Q: What does MACE-MPA-0 (machine-learned potential) give for trigonal GaAl$_{2}$ (P$\bar{3}$m1) (under +1.5% shear between [1$\bar{1}$00] and [0001])?
A: The strain energy is -0.489 meV atom⁻¹ and the τ is -0.301 GPa.

Q: What does PET-OMat-S (machine-learned potential) give for trigonal Ta$_{2}$NbMoCo$_{8}$ (P3m1) (biaxially strained by +2.4% in the (0001) plane, cell otherwise fixed)?
A: The strain energy is 20.88 meV atom⁻¹ and the ⟨σ$_{∥}$⟩ (tension positive) is 10.53 GPa.

Task: estimate the DFT-LDA result for hexagonal boron nitride (P$\bar{6}$m2) (under uniaxial strain of -0.5% in the [11$\bar{2}$0] direction).
Answer: strain energy 0.593 meV atom⁻¹ and σ (uniaxial, tension positive) -4.538 GPa

Q: What does AM05 give for tetragonal ordered Zr$_{0.5}$Hf$_{0.5}$O$_{2}$ (P$\bar{4}$m2) (-1% isotropic strain within the (001) plane)?
A: The strain energy is 4.266 meV atom⁻¹ and the ⟨σ$_{∥}$⟩ (tension positive) is -5.944 GPa.

Q: What does DFT (PBEsol) give for trigonal Ga$_{5}$AlN$_{6}$ (P3m1) (+1.2% isotropic strain within the (0001) plane)?
A: The strain energy is 4.152 meV atom⁻¹ and the ⟨σ$_{∥}$⟩ (tension positive) is 4.988 GPa.

Q: What does DFT (PBEsol) give for tetragonal ordered Ga$_{0.125}$Al$_{0.875}$As (P$\bar{4}$m2) (+3% isotropic strain within the (001) plane)?
A: The strain energy is 13.00 meV atom⁻¹ and the ⟨σ$_{∥}$⟩ (tension positive) is 2.945 GPa.

Task: estimate the DFT (PBE) result for tetragonal ordered PbTe$_{0.5}$S$_{0.5}$ (P4/mmm) (under +1.8% shear between [110] and [001]).
Answer: strain energy 0.484 meV atom⁻¹ and τ 0.275 GPa

Task: estimate the DFT (PBEsol) result for rhombohedral ordered In$_{0.5}$Ga$_{1.5}$O$_{3}$ (R3) (-0.8% isotropic strain within the (0001) plane).
Answer: strain energy 1.940 meV atom⁻¹ and ⟨σ$_{∥}$⟩ (tension positive) -3.432 GPa